Computed values

* gaseous TaHF4, name: tetrafluorohydridotantalum: binary-encounter-Bethe (BEB) theory on Hartree-Fock orbitals with an ωB97M-V threshold (remark: not checked against measurements; Hartree-Fock's electronic state may differ from DFT's) electron-impact ionization rate coefficient (Maxwellian electrons, kT = 2 eV) 2.2e-17 m³/s, electron-impact ionization rate coefficient (Maxwellian electrons, kT = 3 eV) 3.1e-16 m³/s, electron-impact ionization rate coefficient (Maxwellian electrons, kT = 5 eV) 3.5e-15 m³/s, electron-impact ionization rate coefficient (Maxwellian electrons, kT = 10 eV) 2.9e-14 m³/s
* gaseous MoHF4: ωB97M-V//PBE0-D3(BJ) ground-state spin multiplicity 2
* free pair of neutral niobium and bismuth atoms, lowest electronic state found: scalar-relativistic r²SCAN highest occupied orbital energy (1.5 Å apart) -3.45 eV, highest occupied orbital energy (1.6 Å apart) -3.91 eV, highest occupied orbital energy (1.8 Å apart) -4.15 eV, highest occupied orbital energy (2 Å apart) -4.42 eV, highest occupied orbital energy (2.2 Å apart) -4.80 eV, highest occupied orbital energy (2.4 Å apart) -4.88 eV
* C DB backed by three Si atoms near the interface of SiO2 with the polar faces of 4H-SiC, interface model 4, 0.9 Å into the 4H-SiC from interface 2, the C face, (000-1), of 4H-SiC against SiO2, Fermi level at the VBM of 4H-SiC, against H2 molecules: HISS (remark: one site in one model; not checked against measurements) formation energy from the H-passivated site (charge +1) 2.52 eV, formation energy from the H-passivated site (charge 0) 2.21 eV, formation energy from the H-passivated site (charge -1) 4.18 eV
* gaseous AsEt⁺, cation of: ethylarsenic: ωB97M-V//ωB97X-D3(BJ) ground-state spin multiplicity 2
* Ga-doped wurtzite Al0.67Sc0.33N with Ga on 8.33% of cation sites, (0001) film at +2% biaxial strain, one quasi-random Al28Sc16Ga4N48 cell: r²SCAN+rVV10 (remark: not checked against measurements) longitudinal sound speed along c at open circuit 8.26 km/s
* amorphous TiO2 with 4.1 OH/nm², reaction O-H* + RuCpEt(CO)2 → O-Ru(C5H5)(CO)2* + C2H6 (RuCpEt(CO)2 = dicarbonyl(cyclopentadienyl)(ethyl)ruthenium), 1.46 nm² cell, gas at 10 Pa: transition-state theory on rev-vdW-DF2//r²SCAN+rVV10 (remark: this method missed its lab check on sticking probabilities; one patch of a glass that a learned potential made) Arrhenius activation energy of the reaction from the adsorbed state (250 °C) 0.92 eV, log10 of the rate constant of the reaction from the adsorbed state in s⁻¹ (250 °C) 3.7, log10 of the reverse rate constant in s⁻¹ (250 °C) -1.4, log10 of the reaction probability per collision (250 °C) -7.5
* one Ca atom on free-standing graphene with a trivacancy, at the transition state for passing through: r²SCAN+rVV10 distance from the sheet's mid-plane 0.21 Å, Bader charge of Ca 1.45 e, Hirshfeld moment of Ca 0.00 μB, net spin moment 0 μB, shortest Ca-C distance 2.17 Å, deformation energy of the sheet 2.71 eV
* cubic AsIn4P3 (space group P-43m, no. 215), W_{i} center, an ordered alloy: HSE06 hybrid DFT (remark: a lower state may be missing; spin-orbit coupling matters here, and is left out; less sure for a partly filled d or f shell; a charge may not be stable; this method missed its lab check) transition level above valence band (+4/+3) 0.10 eV, transition level below conduction band (+4/+3) 1.05 eV
* an isolated pair of neutral Cr and Ru atoms, lowest electronic state found, classical scattering by the repulsive part of the potential, by centre-of-mass energy: scalar-relativistic PBE0 (remark: not checked against measurements) momentum-transfer cross section (at 100 eV) 3.57 Å², momentum-transfer cross section (at 300 eV) 2.34 Å², momentum-transfer cross section (at 1000 eV) 1.35 Å², momentum-transfer cross section (at 3000 eV) 0.708 Å²
* reaction 3 Mo(CO)6(g) + 4/3 SiH3Cl(g) → Mo3Si(s) + 1/3 SiCl4(g) + 18 CO(g) + 2 H2(g): RPBE//rev-vdW-DF2 (remark: this method missed its lab check, putting depositions too far uphill) electronic reaction energy 12.39 eV, reaction free energy with each gas at 1 bar (200 °C) 0.69 eV, reaction free energy with each gas at 1 bar (300 °C) -1.52 eV, reaction free energy with each gas at 1 bar (400 °C) -3.71 eV
* cleavage of hydrogen from surface-bound CH2C(CH2)NH2, with CH2C(CH2)NH and H both staying adsorbed, on NiSi2(111) terminated by silicon: r²SCAN+rVV10//rev-vdW-DF2 (remark: the same calculation in rev-vdW-DF2 missed its lab check) activation barrier from the adsorbed reactant 0.81 eV
* cubic Al3Sc (space group Pm-3m, no. 221), vacancy-assisted Mn migration, on Al's site, paired with a vacancy of Al: PBEsol on r²SCAN geometries magnetic moment of Mn (at the transition state) 3.12 μB
* cubic Cu (space group Fm-3m, no. 225), Si-O pair (Si on Cu's site and interstitial O), 108-site supercell: r2SCAN meta-GGA Si-O distance (in the most stable configuration found) 1.67 Å
* single C-for-Si substitution 0.4 Å under the terminating Sc plane of ScSi(010), axes c < a < b: RPBE on rescaled rev-vdW-DF2 geometries (remark: the same calculation in rev-vdW-DF2 missed its lab check on pure metals; reference state: run without spin, though it may be magnetic) segregation energy (from the like site 5.4 Å deep, negative if this site is favored) -0.01 eV
* a-In–Ga–Zn–O with cation ratio In:Ga:Zn = 1:3:2, Zn atom (bonded to 4 O at 1.91 to 2.07 Å), defect-free, quenched sample 7: HSE06 on r²SCAN geometries (remark: such values missed their lab check; a learned potential made the glass) quadrupole coupling C_Q of ⁶⁷Zn 24.6 MHz
* 2H-MoS2, N_{S}-Ta_{Mo}, 2H polytype, at the measured lattice, charge 0, Cs symmetry, local vibrational mode: the 3rd highest of 4: r2SCAN meta-GGA share of the mode's kinetic energy (on the defect's N) 0.93, share of the mode's kinetic energy (on a Mo 2.00 Å from the defect's N) 0.03, share of the mode's kinetic energy (on a Mo 1.99 Å from the defect's N) 0.02, angle of the motion from the c axis (for the defect's N) 87 degrees
* β-Si3N4(0001) with 6.0 NH2 and 6.0 NH per nm², band of the rock of CH3 bonded to N (the 3rd highest in wavenumber of 4 such; one mode per cell) at the reacting site after the step N-H* + SiMe3(NMe2) → N-SiMe2(NMe2)* + CH4, 1.5 nm² cell: rev-vdW-DF2 (remark: not checked against measurements; the product may have lower forms) infrared intensity (per cell, field normal to the surface) 0.0 km/mol
* SiO2(101) (α-cristobalite, 4.9 single silanols/nm²), band of the Hf-O stretch of OH bonded to Hf (mixed with the motion of the slab's own bonds; the highest in wavenumber of 3 such; one mode per cell) at the reacting site before the step Hf-O-H* + SiCl4 → Hf-O-SiCl3* + HCl (earlier: HfCl4 binds at O-H and loses Cl as HCl, then H2O replaces the grafted group's Cl with OH, releasing HCl (three times)), 1.6 nm² cell: r²SCAN+rVV10 mean length of the stretching bonds 1.916 Å, Cartesian force constant between the bond's two atoms (along the bond) 25.2 eV/Å²
* orthorhombic MoN (space group Pnma, no. 62), vacancy-assisted Ag migration, on Mo's site, paired with a vacancy of Mo, axes b < c < a: r2SCAN meta-GGA (remark: a structure wasn't relaxed in its final electronic state) Bader charge of Ag (at the transition state) 0.56 e, magnetic moment of Ag (at the transition state) 0.02 μB, relaxation volume (at the transition state) 3.8 Å³, shortest Ag-N distance (at the transition state) 2.22 Å, shortest Ag-Mo distance (at the transition state) 2.68 Å
* single Mo atom on freestanding pristine monolayer MoTe2 in the 1H phase: r²SCAN+rVV10 (remark: not checked against measurements; assumes that the spin changes freely) barrier to pass through the sheet from its deepest site 3.84 eV
* pristine Mo(110), surface Mo atom (bonded to 10 Mo, and to O of the adsorbate; 0.1 Å above the adsorbate-free surface's top heavy atom; one of 3 alike) beside reacted MoO2Cl2 (split into ClMo (on Mo), 2 × O (on Mo) and Cl (on Mo)), coverage 0.89 per nm²: r²SCAN ΔSCF on r²SCAN+rVV10 geometries (remark: its lab check passed, but had no case like this; other products may be lower) core-level Mo 3d5/2 binding energy (from the Fermi level, calibrated to one measured line) 227.99 eV, core-level Mo 3d5/2 binding-energy shift (relative to the substrate's own line) 0.09 eV, initial-state part of the Mo 3d5/2 shift (relative to the substrate's own line) 0.23 eV, final-state (screening) part of the Mo 3d5/2 shift (relative to the substrate's own line) -0.14 eV
* 2L Ga2S3 (α-In2Se3 type, fourfold sides outward, AbBcA BaCcB), sites lettered from the bottom, anions in capitals: r²SCAN+rVV10 (remark: not checked against measurements) interlayer spacing between the facing atomic planes 3.147 Å, electrostatic potential step (vacuum above minus below) 21.9 mV, interlayer shear mode of rigid layers 15.8 cm-1, interlayer breathing mode of rigid layers 28.5 cm-1, mean electrostatic potential at the upper layer's atoms minus the lower's 20.1 mV, electron transfer from the lower layer to the upper -0.60 ×10¹² cm⁻²
* free pair of neutral silver and iridium atoms, lowest electronic state found, head-on collision, by centre-of-mass energy: scalar-relativistic CCSD(T) (remark: not checked against measurements) distance of closest approach (at 300 eV) 0.977 Å
* a-In–Ga–Zn–O with cation ratio In:Ga:Zn = 1:3:6, O atom (bonded to 1 In, 1 Ga and 2 Zn; 2.56 Å from the defect) at an O vacancy holding one H (charge -1; as H on metal; the missing O was bonded to 1 Ga and 2 Zn; nearest metals Ga at 1.5 Å, Zn at 1.7 Å, Zn at 1.8 Å, Zn at 2.7 Å and Ga at 3.3 Å): r2SCAN meta-GGA (remark: not checked against measurements; a learned potential made the glass; metals trap two of the electrons, and in HSE06 such forms are almost never as stable as charge +1; without the cell's charged background, about 0.2 eV higher per unit of positive charge; with the core hole its sign may differ) initial-state O 1s binding-energy shift (relative to its element's mean in the defect-free film) 0.16 eV, initial-state O 1s binding-energy shift (relative to the same atom without the defect) -0.40 eV
* free pair of neutral zirconium and iodine atoms, lowest electronic state found, spin-unrestricted: scalar-relativistic CCSD(T) (remark: unlike r2SCAN's) net number of unpaired spins (0.5 Å apart) 7, net number of unpaired spins (1.6 Å apart) 1
* zinc-blende GeSi, Fe_{Si} center, an ordered alloy, net spin 5 μB at charge -1 and 4 μB at charge -2: HISS mass-weighted displacement ΔQ between the charge states (-1/-2) 0.64 amu^½ Å, largest displacement of an atom between the charge states (-1/-2) 0.02 Å
* gas-phase dissociative electron attachment e⁻ + thiophene → C4H3S⁻ (SMILES [c]1ccsc1) + H: r²SCAN-D4//ωB97X-D3(BJ) (remark: not checked against measurements) thermochemical threshold energy at 0 K 3.31 eV
* SiCl3OCH(CH3)2(ads) on the mixed Si–Ti termination of C54-TiSi2(131) (unit cell edges a < b < c): rev-vdW-DF2 zero-point energy change on adsorption 0 eV, net Bader charge on the adsorbate -0.12 e, work function change on adsorption (one adsorbate per 1.11 nm²) -0.82 eV, highest harmonic wavenumber of the adsorbate 3040 cm-1
* monoclinic HfO2 (space group P2_1/c, no. 14), Os_{Hf} center, net spin 0 μB at charge -2 and 1 μB at charge -3: DD-r²SCAN (remark: a lower electronic state was found; one charge is never the lowest (negative U); one vibration describes it poorly; from an extrapolated curve; such barriers missed their lab check, and real ones can be far lower) Marcus capture barrier (electron capture at charge -2) 0.22 eV
* 4H-CSi, As_{Si} center, on the 2a site with 4 C neighbours at a mean 1.88 Å, in the growth that favours it most, with chemical potentials relative to the elements of 0 eV for As and -0.59 eV for Si: r²SCAN with HSE06 band edges (remark: not checked against measurements) formation energy with Fermi level at valence band top (charge +1) 0.15 eV, formation energy with Fermi level in mid gap 1.72 eV
* SiMe3(NMe2) adsorbed on bare α-MoO3(010), coverage 0.77 per nm², intact: RPBE-D3//r²SCAN+rVV10 (remark: not checked against measurements; the gap nearly closes, so it's sensitive to the cell and method; at best metastable, as a reacted form is lower in r2SCAN+rVV10) adsorption energy (negative if bound) -0.70 eV